| compound | space group | method | result | observed |
|---|---|---|---|---|
| GdCu$_{4}$Ag | F-43m | r2SCAN meta-GGA | mean Bader atomic volume of gadolinium 16.0 Å3; mean Bader atomic volume of copper 13.8 Å3; mean Bader atomic volume of silver 19.0 Å3 | - |
| Ca$_{7}$H$_{12}$At$_{2}$ | P-6 | r2SCAN meta-GGA | electron effective mass in the ab plane 2.8 m0; electron effective mass m$_{e}$* along the c direction 1.9 m0 | - |
| Ba$_{4}$Fe$_{2}$WMoO$_{12}$ | C2 | r2SCAN+U | ⟨q$_{Bader}$⟩(Ba) 1.60 e; ⟨q$_{Bader}$⟩(Fe) 1.52 e; ⟨q$_{Bader}$⟩(W) 3.14 e; ⟨q$_{Bader}$⟩(Mo) 2.85 e; ⟨q$_{Bader}$⟩(O) -1.29 e | - |
| La$_{7}$Pt$_{2}$Ge$_{2}$ | Imm2 | r2SCAN meta-GGA | mean Bader atomic volume of lanthanum 26.7 Å3; mean Bader atomic volume of platinum 35.2 Å3; mean Bader atomic volume of germanium 34.6 Å3 | - |
| Ca$_{2}$PtO$_{4}$ | Pbam | r2SCAN meta-GGA | energy spacing of the two uppermost valence bands 0.36 eV | - |
| Cs$_{4}$UNp$_{3}$Se$_{8}$ | R-3m | r2SCAN+rVV10 | magnitude of the U spin magnetic moment with spin-orbit coupling 2.46 μ_B; magnitude of the Np spin magnetic moment with spin-orbit coupling 3.62 μ_B; net spin moment with SOC 14.49 μB per formula unit | - |
| rubidium calcium chloride | I4/mcm | r2SCAN+rVV10 | energy spacing of the two uppermost valence bands 0.00 eV | - |
| Hg$_{3}$AsSe$_{4}$Br | P6$_{3}$mc | r2SCAN+rVV10 | magnitude of e²qQ/h at the Br site 4.42 MHz; highest nuclear quadrupole resonance frequency of bromine 2.21 MHz | - |
| Zr$_{6}$FeAl$_{2}$ | P-62m | r2SCAN meta-GGA | plasma energy 2.95 eV; root-mean-square Fermi velocity 2.62 ×10⁵ m/s; ρ$_{0}$ × λ 18.1 ×10⁻¹⁶ Ω m²; minimum unscreened plasma frequency 1.42 eV; plasma frequency along the direction where it is highest 4.70 eV; ρ × λ (best axis) 8.39 ×10⁻¹⁶ Ω m² | - |
| K$_{3}$Ag$_{3}$CdBr$_{8}$ | R-3m | r2SCAN+rVV10 | ⟨q$_{Bader}$⟩(K) 0.83 e; ⟨q$_{Bader}$⟩(Ag) 0.54 e; ⟨q$_{Bader}$⟩(Cd) 1.08 e; ⟨q$_{Bader}$⟩(Br) -0.65 e | - |
| CaCuAu | C2/m | r2SCAN meta-GGA | ⟨q$_{Bader}$⟩(Ca) 1.41 e; ⟨q$_{Bader}$⟩(Cu) -0.33 e; ⟨q$_{Bader}$⟩(Au) -1.08 e | - |
| Cu2TiSn | P4/mmm | r2SCAN meta-GGA | C$_{11}$ 185 GPa; C$_{12}$ 101 GPa; C$_{13}$ 95.4 GPa; C$_{33}$ 165 GPa; C$_{44}$ 68.2 GPa; C$_{66}$ 85.2 GPa | - |
| V$_{3}$Rh$_{7}$ | C2/m | r2SCAN meta-GGA | imaginary part of the dielectric constant due to interband transitions at 3 eV 25; imaginary part of the dielectric constant due to interband transitions at 5 eV 6.6 | - |
| La$_{6}$FeAs$_{2}$ | P-62m | r2SCAN+rVV10 | number of 5d electrons per lanthanum atom in filled states 2.3; La 5d-band center vs. E$_{F}$ (occupied states) -1.74 eV; number of 4f electrons per lanthanum atom in filled states 0.2; La 4f-band center vs. E$_{F}$ (occupied states) -1.35 eV; number of 3d electrons per iron atom in filled states 6.6; Fe 3d-band center vs. E$_{F}$ (occupied states) -2.57 eV | - |
| Ba3LuRu2O9 | P63/mmc | r2SCAN meta-GGA | Ru–O nearest-neighbor distance 1.94 Å; Lu–O nearest-neighbor distance 2.17 Å; Ba–O nearest-neighbor distance 2.86 Å | - |
| CrCoAs | Pnma | r2SCAN meta-GGA | C$_{11}$ 203 GPa; C$_{12}$ 68.3 GPa; C$_{13}$ 76.6 GPa; C$_{22}$ 221 GPa; C$_{23}$ 104 GPa; C$_{33}$ 253 GPa | - |
| Ca$_{3}$Pd$_{7}$Si$_{4}$ | C2/m | r2SCAN meta-GGA | Ca 3d PDOS at E$_{F}$ (states/eV/Ca atom) 0.30; Pd 4d PDOS at E$_{F}$ (states/eV/Pd atom) 0.24; Si 3p PDOS at E$_{F}$ (states/eV/Si atom) 0.63 | - |
| Zr$_{2}$Zn$_{3}$In | Fmmm | r2SCAN meta-GGA | Zr 4d PDOS at E$_{F}$ (states/eV/Zr atom) 1.07; Zn 3d PDOS at E$_{F}$ (states/eV/Zn atom) 0.014; In 5s PDOS at E$_{F}$ (states/eV/In atom) 0.005; In 5p PDOS at E$_{F}$ (states/eV/In atom) 0.13 | - |
| K2CeBr4F2 | C2/m | r2SCAN+rVV10 | energy spacing of the two uppermost valence bands 0.31 eV | - |
| SrAuGa$_{2}$Sn | Imm2 | r2SCAN meta-GGA | theoretical band-gap energy (incl. SOC) 0.00 eV | - |
| SrRuIrGe$_{2}$ | I-4m2 | r2SCAN meta-GGA | unscreened intraband plasma energy 3.71 eV; minimum unscreened plasma energy over polarizations 3.21 eV; position of the lowest plasmon resonance 14.41 eV; solar absorptance α$_{s}$ (opaque) 54 %; visible transmittance T$_{vis}$ at a film thickness of 10 nm 34 %; hyperbolic spectral bandwidth Δ(ħω) 0.00 eV | - |
| CaPdCuAl | R3m | r2SCAN meta-GGA | hyperbolic spectral bandwidth Δ(ħω) 0.00 eV; avg. Im ε$_{inter}$ for λ from 800 to 2500 nm 12 | - |
| Ti$_{5}$GaSi$_{2}$ | I4/mcm | r2SCAN meta-GGA | number of 3p electrons per silicon atom in filled states 3.1; Si 3p-band center vs. E$_{F}$ (occupied states) -3.16 eV | - |
| PdHBr$_{4}$ | C2/c | HSE06 hybrid DFT | size of the largest magnetic moment inside any palladium atomic sphere 0.52 μ_B | - |
| Ac$_{3}$Cu$_{2}$MnO$_{9}$ | P-3m1 | HSE06 hybrid DFT | size of the largest magnetic moment inside any manganese atomic sphere 2.70 μ_B; size of the largest magnetic moment inside any copper atomic sphere 0.86 μ_B; size of the largest magnetic moment inside any oxygen atomic sphere 0.29 μ_B | - |
| TlWBr$_{6}$ | C2/c | r2SCAN+U+rVV10 | ⟨q$_{Bader}$⟩(Tl) 0.72 e; ⟨q$_{Bader}$⟩(W) 2.00 e; ⟨q$_{Bader}$⟩(Br) -0.45 e | - |
| BaCdSb | C2/m | r2SCAN+rVV10 | conduction-band density-of-states effective mass 0.47 m0; effective DOS N$_{c}$ (T = 300 K) 8.1e+18 cm^-3; energy separation to the next conduction band 0.71 eV; m$_{h}$* 0.68 m0; effective hole mass for density of states calculations 1.4 m0; 300 K effective density of valence-band states N$_{V}$ 4e+19 cm^-3 | - |
| Ca$_{2}$Pt$_{3}$Sn$_{5}$ | Pnma | r2SCAN meta-GGA | formation enthalpy -0.8 eV/atom | - |
| rhodium | P6$_{3}$/mmc | r2SCAN meta-GGA | unscreened intraband plasma energy 8.33 eV; position of the lowest plasmon resonance 9.25 eV; quasi-static Q$_{LSPR}$ (−ε$_{1}$/ε$_{2}$) at 633 nm 0.95; solar absorptance α$_{s}$ (opaque) 17 %; visible transmittance T$_{vis}$ at a film thickness of 10 nm 10 %; hyperbolic spectral bandwidth Δ(ħω) 0.00 eV | Rh (Fm-3m): plasma energy = 4.16 eV (from infrared Drude fit, optical) |
| Tm2Au2Sn | P42/mnm | r2SCAN meta-GGA | number of 5p electrons per tin atom in filled states 3.0; Sn 5p-band center vs. E$_{F}$ (occupied states) -2.90 eV | - |
| CaBiO$_{3}$ | R-3 | r2SCAN meta-GGA | DOS at the Fermi level 0.14 per eV per atom | - |
| C$_{20}$H$_{32}$MnN$_{6}$O$_{12}$ | P-1 | r2SCAN+rVV10 | formation enthalpy -0.5 eV/atom | - |